Cr on Si's site in 3C-SiC (F-43m) (3C polytype, charge 0, spin 1, about Td symmetry) was studied in DFT-HSE06, where its integrated spin density summed over all C sites equals -0.31 electrons, its integrated spin density summed over all Cr sites equals 2.20 electrons and its integrated spin density summed over all Si sites equals 0.11 electrons.